First-principles data

We ran DFT (r2SCAN) on HfTaSnSe6 [P3m1, no. 156] and found that its density of states within about 0.2 eV of the Fermi level is 0.279 states/eV per atom. We ran DFT (r2SCAN) on LaAlPAs [Cm, no. 8] and found that its formation energy is -1.0 eV per atom. We ran DFT-PBEsol on Rb3Cr3Te5S [Cm] (remark: doubtful: two programs disagree under PBEsol) and found that its hole mass (harmonic mean over directions) is 1.869 m_e. We ran LAK on Pb4ZnS3Se2 [R3m, no. 160] (remark: doubtful: it includes the strain energy of another functional's geometry) and found that its formation energy is -0.7 eV per atom. When SiGeO4 [I41/a, no. 88] is calculated with HSE06+D3(BJ), the lowest optical phonon at the zone centre (negative if imaginary) is 85.16 cm⁻¹. When KLiBe2Sb2 [P-3m1, no. 164] is calculated with MS0, the hole mass (harmonic mean over directions) is 0.310 m_e. When Pb2IrBiO6 [R-3, no. 148] is calculated with DFT (r2SCAN), the density of states within about 0.2 eV of the Fermi level is 0.515 states/eV per atom, the shear modulus (Hill average) is 44.96 GPa, the Young's modulus (Hill average) is 119.8 GPa, the Poisson's ratio (Hill average) is 0.332, the longitudinal speed of sound in a polycrystal is 4.133 km/s and the transverse speed of sound in a polycrystal is 2.074 km/s. When Ge5Si3 [Cm] is calculated with DFT (r2SCAN), the lowest optical phonon at the zone centre (negative if imaginary) is 75.52 cm⁻¹.